- monoclinic ordered Hf<sub>1.5</sub>Ti<sub>0.5</sub>N (#6), slab: large: r2SCAN (remark: −3.07 eV on another face) r2SCAN-calculated fluorine adsorption energy ΔE_F -3.524 eV
- rhombohedral Hf<sub>2</sub>CN (#166), O<sub>i</sub>: r2SCAN interstitial oxygen binding energy 0.73 eV, ΔV on adding one O atom 11.9 Å^3, change in total magnetic moment of the cell on adding one O atom 0.00 Bohr magnetons